Calculated properties

At the scattering in proportion to the density of states in r2SCAN with spin-orbit coupling level, sulvanite-type copper vanadium telluride (temperature: 300, doping: 20) shows a Seebeck coefficient with 10²⁰ electrons per cm³ at 300 K, with scattering in proportion to the density of states of -256 μV/K and a Seebeck coefficient with 10²⁰ holes per cm³ at 300 K, with scattering in proportion to the density of states of 61 μV/K.

According to scattering in proportion to the density of states in r2SCAN with spin-orbit coupling, TlIn5Se7 (P21/m) (temperature: 300, doping: 20) has a Seebeck coefficient with 10²⁰ electrons per cm³ at 300 K, with scattering in proportion to the density of states of 4 μV/K and a Seebeck coefficient with 10²⁰ holes per cm³ at 300 K, with scattering in proportion to the density of states of 26 μV/K.

According to Boltzmann transport with scattering in proportion to the density of states (r2SCAN's bands fitted to HSE06's, with spin-orbit coupling), Cu2MgSnTe4 (I-42m) (temperature: 300, bands: hse06, doping: 20) has a Seebeck coefficient with 10²⁰ electrons per cm³ at 300 K, with scattering in proportion to the density of states of -27 μV/K and a Seebeck coefficient with 10²⁰ holes per cm³ at 300 K, with scattering in proportion to the density of states of 54 μV/K.

At the scattering in proportion to the density of states in r2SCAN with spin-orbit coupling level, HfGeTe3 (Pnma) (temperature: 300, doping: 20) shows a Seebeck coefficient with 10²⁰ electrons per cm³ at 300 K, with scattering in proportion to the density of states of -111 μV/K and a Seebeck coefficient with 10²⁰ holes per cm³ at 300 K, with scattering in proportion to the density of states of 67 μV/K.

According to scattering in proportion to the density of states in r2SCAN with spin-orbit coupling, LiBiTe2 (R-3m) (temperature: 300, doping: 20) has a Seebeck coefficient with 10²⁰ electrons per cm³ at 300 K, with scattering in proportion to the density of states of -10 μV/K and a Seebeck coefficient with 10²⁰ holes per cm³ at 300 K, with scattering in proportion to the density of states of 53 μV/K.

At the scattering in proportion to the density of states in r2SCAN with spin-orbit coupling level, Cu3TaTe4 (P-43m) (temperature: 300, doping: 20) shows a Seebeck coefficient with 10²⁰ electrons per cm³ at 300 K, with scattering in proportion to the density of states of -187 μV/K and a Seebeck coefficient with 10²⁰ holes per cm³ at 300 K, with scattering in proportion to the density of states of 56 μV/K.